DFT results

## SrCo2ZrO6 [P4/mmm], at 12 GPa
DFT-PBEsol results
cell volume per atom: 10 Å³/atom